r2SCAN meta-GGA predicts that Y4Cu3In (R-3m) has a V/N of 22.3 Å³/atom.